First-principles data

AuInSn [P63mc] / DFT-PBEsol (remark: without LO-TO splitting) / highest Γ-point phonon frequency: 130 1/cm
α-krypton difluoride, at 2 GPa / SevenNet-0+D3(BJ) (machine-learned potential) (remark: without LO-TO splitting) / highest Γ-point phonon frequency: 487 1/cm
trigonal Ba<sub>2</sub>Ni<sub>3</sub> [P-3m1, trigonal] / DFT-r2SCAN (remark: without LO-TO splitting) / highest Γ-point phonon frequency: 237 1/cm
monoclinic BaSr<sub>3</sub>Cu<sub>4</sub>Sb<sub>4</sub> [C2/m, monoclinic] / PET-OMat-S (machine-learned potential) (remark: without LO-TO splitting) / highest Γ-point phonon frequency: 176 1/cm
CuAu-type NbIr / DFT-r2SCAN (remark: without LO-TO splitting) / highest Γ-point phonon frequency: 204 1/cm
cubic NiCuIn [F-43m, cubic] / optB88-vdW (remark: without LO-TO splitting) / highest Γ-point phonon frequency: 213 1/cm
tetragonal ZrAuCd<sub>2</sub> [P4/mmm, tetragonal] / optB88-vdW (remark: without LO-TO splitting) / highest Γ-point phonon frequency: 179 1/cm
trigonal ordered Sn<sub>0.5</sub>Ge<sub>1.5</sub>C [P3m1, trigonal] / DFT (LDA) (remark: without LO-TO splitting) / highest Γ-point phonon frequency: 655 1/cm
trigonal LuMn<sub>2</sub>Sb<sub>2</sub> [P-3m1, trigonal] / MACE-MPA-0 (machine-learned potential) (remark: without LO-TO splitting) / highest Γ-point phonon frequency: 170 1/cm
monoclinic PbV<sub>2</sub>O<sub>6</sub> (lead metavanadate) [C2/m, monoclinic] / DFT-HSE06 (remark: without LO-TO splitting) / highest Γ-point phonon frequency: 1027 1/cm
tetragonal Ir<sub>5</sub>Au [P4/mmm, tetragonal] / DFT-HSE06 (remark: without LO-TO splitting) / highest Γ-point phonon frequency: 211 1/cm
tetragonal ZrTiCo<sub>2</sub>Cu<sub>2</sub>In<sub>2</sub> [P-4m2, tetragonal] / MACE-MPA-0 (machine-learned potential) (remark: without LO-TO splitting) / highest Γ-point phonon frequency: 221 1/cm
manganese aluminum boride MAB phase, +1% uniaxial strain along [100] / DFT-PBEsol (remark: without LO-TO splitting) / highest Γ-point phonon frequency: 912 1/cm
monoclinic Cu<sub>2</sub>ZnGeSeSTe<sub>2</sub> [Cm, monoclinic], on the lattice of Cu2ZnSiSeSTe2 / DFT-PBEsol (remark: without LO-TO splitting) / highest Γ-point phonon frequency: 317 1/cm
Ba2CoZnN [P4/mmm] / DFT-PBEsol (remark: without LO-TO splitting) / highest Γ-point phonon frequency: 804 1/cm
tetragonal SrRh<sub>2</sub>Sn<sub>2</sub> [I4/mmm, tetragonal] / rev-vdW-DF2 (remark: without LO-TO splitting) / highest Γ-point phonon frequency: 210 1/cm
hexagonal MoO<sub>3</sub> (molybdenum(VI) oxide) [P6<sub>3</sub>, hexagonal], -1.2% biaxial strain in the (10-10) plane / DFT-PBEsol (remark: without LO-TO splitting) / highest Γ-point phonon frequency: 971 1/cm; vs experiment: unstrained MoO3 (Pnma): highest zone-centre phonon = 996 cm⁻¹ (298 K, b_u Mo-O1 stretch, infrared spectroscopy)
cubic LiRu<sub>2</sub>Si [Fm-3m, cubic] / DFT-r2SCAN (remark: without LO-TO splitting) / highest Γ-point phonon frequency: 512 1/cm
monoclinic Ca<sub>2</sub>Cu<sub>4</sub>Te<sub>3</sub>Se [Cm, monoclinic] / SevenNet-l3i5 (machine-learned potential) (remark: without LO-TO splitting) / highest Γ-point phonon frequency: 187 1/cm
tetragonal BaSr<sub>2</sub>SnN [P4/mmm, tetragonal] / MACE-MPA-0 (machine-learned potential) (remark: without LO-TO splitting) / highest Γ-point phonon frequency: 149 1/cm
trigonal Cs<sub>4</sub>Sn<sub>3</sub>PbSb<sub>4</sub> [P3m1, trigonal], -0.8% biaxial strain in the (10-10) plane / DFT-HSE06 (remark: without LO-TO splitting) / highest Γ-point phonon frequency: 166 1/cm
rhombohedral VSn<sub>2</sub>S<sub>3</sub>Se<sub>3</sub> [R3, rhombohedral], -1.2% biaxial strain in the (0001) plane / rVV10 (remark: without LO-TO splitting) / highest Γ-point phonon frequency: 352 1/cm
trigonal Nb<sub>2</sub>Ru [P-3m1, trigonal], at 6 GPa / HISS (remark: without LO-TO splitting) / highest Γ-point phonon frequency: 275 1/cm
trigonal TlAlMo<sub>2</sub>O<sub>8</sub> (thallium aluminum molybdate) [P-3m1, trigonal] / DFT-r2SCAN (remark: without LO-TO splitting) / highest Γ-point phonon frequency: 1014 1/cm